Calculated properties

With r²SCAN+D3(BJ), we obtain for monoclinic Bi1 Sb3 Se3 Te3 (space group Cm) a length of lattice vector a of 7.242 Å, a lattice parameter b of 4.181 Å and a cell length c of 20.19 Å.
Calculations on a sheet of La2N2IBr with DFT (PBEsol) yield a length of lattice vector a of 3.886 Å, a lattice parameter b of 7.547 Å, a ⟨d_NN⟩ of 2.290 Å, a thickness excluding van der Waals radii of 6.801 Å and a mean N NN distance of 1.384 Å.
With DFT (PBE), we obtain for the (110) facet of orthorhombic As1 Ga1 Sc2 Ta2 (space group F222) (4.5 Å thick film) a ⟨d_NN⟩ of 2.718 Å, a vertical distance between the film's topmost and bottommost nuclei of 3.271 Å and a smallest interatomic separation of 2.648 Å.
With PBEsol+D3, we obtain for zinc-blende gallium nitride (space group F-43m) (remark: doubtful: it includes the strain energy of another functional's geometry) a formation energy of -0.6 eV atom⁻¹. Experimentally, GaN (P63mc) has a formation enthalpy of -37.7 kcal/mol (standard heat of formation extracted from N2 equilibrium pressure curve, equilibrium N2 pressure).
Calculations on the (100) facet of monoclinic Mo5 Ti1 (space group P2/m) (5.5 Å thick film) with DFT (PBEsol) yield a work function of 3.9 eV.
With DFT-LDA, we obtain for triclinic Br3 Cl5 Zr2 (space group P1) a formation energy of -2.0 eV atom⁻¹.
Calculations on the (001) facet of baddeleyite-type hafnium oxide (5.2 Å thick film) with PET-OMAD-S (machine-learned potential) yield a surface energy per unit area of 1.4 J m⁻².
Calculations on monoclinic Ga1 In3 Sb4 (space group Cm) with DFT (PBE) yield a lowest ω_opt(Γ) (< 0 if imaginary) of 32.79 cm-1.
Calculations on the (11-20) surface of PdPtF6 (space group R-3) (10.5 Å film) with r2SCAN meta-GGA (remark: doubtful: it includes the strain energy of another functional's geometry) yield a surface energy per unit area of 0.5 J m⁻².
With DFT-LDA, we obtain for the (11-20) facet of trigonal Cu1 Te2 Y1 (space group P3m1) (8.6 Å thick film) a valence band maximum below the vacuum level of 4.7 eV.
Calculations on TiPtSe2Te2 (space group P3m1) with PBE+D3(BJ) yield a length of lattice vector a of 3.782 Å, a cell length c of 11.11 Å, a ρ of 7.912 g/cm³, a ⟨d_NN⟩ of 2.611 Å and an avg. interlayer spacing of 11.11 Å.
With r2SCAN meta-GGA, we obtain for Cl substituting for Se (next to 1 Mg and 3 Zn) in MgZn2SeTe2 (space group Cm) (16.7% Cl) a length of lattice vector a of 16.05 Å, a lattice parameter b of 4.346 Å, a cell length c of 10.19 Å, an average bond length at the dopant site (4 nearest neighbors) of 2.824 Å and a lattice volume change on a per-atom basis of 1.980 %.
Calculations on Cl substituting for Se in a sheet of GeSb2SeTe3 (1 in 4) with DFT (PBEsol) yield an energy of substitution of -0.4 eV.
With DFT (PBEsol), we obtain for orthorhombic Fe3 Ni1 P2 (space group Pmn2_1) a length of lattice vector a of 3.504 Å, a lattice parameter b of 5.558 Å, a cell length c of 6.516 Å, a ρ of 7.541 g/cm³, a ⟨d_NN⟩ of 2.171 Å and an average bond length from P to its 9 closest atoms of 2.314 Å.
With PET-OMat-S (machine-learned potential), we obtain for rhombohedral Pt1 Rh1 (space group R-3m) a volume of 15 Å³/atom.
With DFT-LDA, we obtain for a sheet of BiTeCl (space group P63mc) (3 layers) (remark: doubtful) a valence band maximum below the vacuum level of 7.1 eV.
Calculations on the (11-20) facet of rhombohedral Cd1 Mg1 Te2 (space group R3m) (6.9 Å thick film) with HSE06@PBE yield a valence band maximum below the vacuum level of 5.9 eV.
With DFT (PBEsol), we obtain for the (0001) facet of trigonal Co2 Ni1 (space group P-3m1) (12.0 Å thick film) a ⟨d_NN⟩ of 2.425 Å, a vertical distance between the film's topmost and bottommost nuclei of 9.983 Å and a smallest interatomic separation of 2.417 Å.
With DFT (PBE), we obtain for neutral silicon on the germanium site (site 2 of 2) in monoclinic Ge2 N8 Si2 Sn1 Zr1 (space group Pm) (28-atom supercell) a mean radial displacement of the defect's first coordination shell (positive outward) of -0.088 Å and a maximum change in position of a host atom of 0.114 Å.
Calculations on orthorhombic Ge1 Mo1 O4 (space group Cmmm) with SevenNet-0 (machine-learned potential) (remark: not the ground state; doubtful: it relaxed to a cell whose proportions differ from the given one's by over 8%; without LO-TO splitting) yield a top zone-centre optical mode of 726 cm-1.
With GLLB-SC, we obtain for Cd2Zn8S8TeSe (space group Pm) a harmonic average of the effective mass of holes over crystal directions of 0.366 m₀.
With DFT (PBE), we obtain for a substitutional indium impurity at the cadmium site in tetragonal Cd1 Hg1 Te2 (space group P-4m2) (25% In substitution) a theoretical highest occupied to lowest unoccupied eigenvalue gap of 0.000 eV.
With DFT (PBEsol), we obtain for the (100) facet of orthorhombic Co3 Pd1 (space group Imm2) (5.1 Å thick film) a DOS within ~0.2 eV of E_F of 1.250 states/eV per atom, a spin polarization ratio near the Fermi energy of -74.00 % and a largest local spin magnetic moment μ_spin of 1.998 μB.
With PBE+D3, we obtain for trigonal As2 Ba3 O14 Te1 Zn3 (space group P321) an electron effective mass of 0.48 m₀.
Calculations on cubic Ir4 Sc1 Sr1 (space group F-43m) with r2SCAN meta-GGA yield a DOS within ~0.4 eV of E_F of 0.722 states/eV per atom.
With DFT (PBEsol), we obtain for orthorhombic Br1 Cl4 I1 Li6 (space group Cmmm) a harmonic average of the effective mass of holes over crystal directions of 0.784 m₀, a G_Hill of 19.35 GPa, a Hill-averaged Young's modulus of 47.98 GPa, a highest zone-center phonon frequency of the computed cell of 392.1 cm-1, a ν (Hill average) of 0.239 and a polycrystalline longitudinal elastic wave velocity v_l of 4.440 km/s.
With revPBE, we obtain for neutral selenium on the antimony site (site 1 of 3) in a sheet of Sb3 Sc1 Se2 Te4 (relative to the pure elements, supercell of 20 atoms) (remark: doubtful: it includes the strain energy of another functional's geometry) an energy of formation of 1.0 eV.
With PET-OMat-S (machine-learned potential), we obtain for the (100) facet of orthorhombic Cu1 Ni2 Sn1 (space group Ama2) (6.4 Å thick film) a surface energy per unit area of 1.2 J m⁻².
Calculations on the neutral silicon vacancy (4-fold site) in CaBe2Ge2-type CeIr2Si2 (30-atom supercell) with DFT-LDA (remark: doubtful) yield a net spin magnetisation per cell of 0.001 μB.
Calculations on a (10-10) thin film of palladium ditelluride (PdTe2) (roughly 11 Å in thickness, outermost Te sites occupied by Se) with DFT (PBE) yield a ⟨d_NN⟩ of 2.630 Å, a thickness excluding van der Waals radii of 8.828 Å and a nearest-neighbour distance from a substitution site to the rest of the slab of 2.578 Å.
Calculations on Al4PAs2Sb (space group Cmmm) with DFT (PBEsol) yield a volume of 19 Å³/atom.
With DFT (PBE), we obtain for the (110) facet of cubic Mo1 Ni1 Si1 (space group F-43m) (7.9 Å thick film) a ⟨d_NN⟩ of 2.383 Å, a vertical distance between the film's topmost and bottommost nuclei of 5.951 Å and a smallest interatomic separation of 2.327 Å.